Computed values

1. Co3Ir in Cmmm: DFT (r2SCAN) reflection dip wavelength λ$_{dip}$ 460 nm, R at the reflectance dip 58 %
2. Li$_2$Mg$_8$Ni in C2/m: DFT (r2SCAN) plasma frequency ω$_p$ 5.68 eV, v$_F$,rms 8.45 ×10⁵ m/s, ρλ 13.5 ×10⁻¹⁶ Ω m², min. plasma freq. 5.38 eV, max. plasma freq. 6.19 eV, ρ × λ (best axis) 11.8 ×10⁻¹⁶ Ω m²
3. Ag$_3$SiF$_8$ in C222: hybrid DFT (HSE06) calculated band gap in one spin channel 4.21 eV
4. Co3RuGa4 in Pmmm: DFT (r2SCAN) compression modulus 179 GPa
5. Pd$_4$InGe in Pnma: DFT (r2SCAN) Pd 4d PDOS per atom integrated over occupied states 9.3, occupied Pd 4d band centre relative to E$_F$ -2.91 eV, In 5s PDOS per atom integrated over occupied states 1.1, occupied In 5s band centre relative to E$_F$ -6.12 eV, In 5p PDOS per atom integrated over occupied states 2.0, occupied In 5p band centre relative to E$_F$ -3.24 eV
6. MgCoF5 in P21/c: r2SCAN+U closest Co–F contact distance 1.83 Å, closest Mg–F contact distance 1.94 Å
7. Y$_5$PtSb$_2$ in Pnma: r2SCAN+rVV10 slope of ln(magnetic moment) vs. ln(volume) 1.56, B 67.9 GPa
8. PdAsTe$_4$ in P2/m: r2SCAN+rVV10 CIELAB lightness L* 80, redness (a*) 2, b* coordinate in CIELAB colour space 0.00, chroma C* 2
9. orthorhombic iron tetraboride: DFT (r2SCAN) bare conduction-electron plasma energy E$_p$ 2.99 eV, unscreened plasma energy (minimum over polarisation directions) 2.41 eV, lowest plasmon energy 9.16 eV, α$_s$ (opaque sample) 58 %, luminous transmittance of a 10 nm thick film 41 %, hyperbolic spectral bandwidth Δ(ħω) 0.00 eV
10. Y$_2$TiInN in P4/mmm: DFT (r2SCAN) plasma frequency ω$_p$ 1.90 eV, v$_F$,rms 2.77 ×10⁵ m/s, ρλ 40.1 ×10⁻¹⁶ Ω m², min. plasma freq. 1.72 eV, max. plasma freq. 2.22 eV, ρ × λ (best axis) 29.4 ×10⁻¹⁶ Ω m²
11. RbCmCl$_4$ in P$\bar{1}$: r2SCAN+rVV10 shifted to the HSE06 gap direct absorption onset at α = 1 μm⁻¹ 6.03 eV, calculated energy difference ΔE (absorption onset minus band gap) 0.12 eV, direct absorption onset at α = 10 μm⁻¹ 6.15 eV, direct-transition absorption coefficient α(589 nm) 0.00 per μm, maximum theoretical PV efficiency for a 0.5-micrometer-thick absorber (direct absorption only) 0.0 %
12. AgFeP2O7 in P21/c: r2SCAN+U average Ag Bader charge 0.76 e, average Fe Bader charge 2.08 e, average P Bader charge 3.88 e, average O Bader charge -1.52 e
13. BaSn$_3$Te$_4$ in Cmmm: r2SCAN+rVV10 compression modulus 42 GPa
14. CsTlTcCl6 in P-31c: r2SCAN+rVV10 electron density-of-states effective mass 8.8 m₀, effective conduction band density of states (300 K) 6.5e+20 cm⁻³, E(next same-spin CB) − E(lowest CB) 0.00 eV, hole effective mass 13 m₀, density of states effective mass of holes 10 m₀, effective density of states in the valence band at 300 K 8.2e+20 cm⁻³
15. Hf3ZrN in Immm: DFT (r2SCAN) interband imaginary permittivity ε″ at 0.5 eV 66, interband imaginary permittivity ε″ at 0.75 eV 55, interband imaginary permittivity ε″ at 1 eV 41, interband imaginary permittivity ε″ at 1.25 eV 28, interband imaginary permittivity ε″ at 1.5 eV 22, interband imaginary permittivity ε″ at 2 eV 18
16. Ti$_2$RhGe$_2$ in C2/m: DFT (r2SCAN) CIELAB lightness L* 77, redness (a*) 0.00, b* coordinate in CIELAB colour space 4, chroma C* 4
17. KCaHfSbO6 in F-43m: DFT (r2SCAN) mean atomic volume 13.0 Å³/atom
18. Cs$_3$WCl$_7$ in P4/mbm: r2SCAN+U+rVV10 magnetic moment per atom 0.00 μB/atom
19. tricopper silicide in Imm2: DFT (r2SCAN) interband imaginary permittivity ε″ at 0.5 eV 16, interband imaginary permittivity ε″ at 0.75 eV 18, interband imaginary permittivity ε″ at 1 eV 29, interband imaginary permittivity ε″ at 1.25 eV 22, interband imaginary permittivity ε″ at 1.5 eV 21, interband imaginary permittivity ε″ at 2 eV 22
20. Hg$_2$ZnO$_3$ in Cmc2$_1$: DFT (r2SCAN) Hg 5d PDOS per atom integrated over occupied states 9.9, occupied Hg 5d band centre relative to E$_F$ -5.40 eV, Zn 3d PDOS per atom integrated over occupied states 9.9, occupied Zn 3d band centre relative to E$_F$ -4.67 eV, O 2p PDOS per atom integrated over occupied states 5.2, occupied O 2p band centre relative to E$_F$ -2.88 eV
21. TlInCr$_2$O$_8$·2H$_2$O in C2/m: hybrid DFT (HSE06) calculated E$_g$^dir 3.34 eV, calculated band gap in the presence of spin-orbit coupling 3.25 eV, calculated minimum vertical band gap in the presence of SOC 3.31 eV
22. Na$_2$InSn$_2$Cl$_7$ in Imm2: r2SCAN+rVV10 shifted to the HSE06 gap calculated energy difference ΔE (absorption onset minus band gap) 0.00 eV, direct absorption onset at α = 10 μm⁻¹ 3.18 eV, direct-transition absorption coefficient α(589 nm) 0.00 per μm, maximum theoretical PV efficiency for a 0.5-micrometer-thick absorber (direct absorption only) 9.0 %
23. MnFeSi$_2$O$_6$ in C2/c: r2SCAN+U m*$_h$ (10° off [10$\bar{1}$]) 12 m₀, b-axis hole effective mass 17 m₀, m*$_h$ (24° off [101]) 18 m₀
24. Sr2ScWO6 in R-3: r2SCAN+U C$_{11}$ 286 GPa, C$_{12}$ 138 GPa, C$_{13}$ 100 GPa, C$_{33}$ 256 GPa, C$_{44}$ 32.1 GPa, C$_{14}$ 25.6 GPa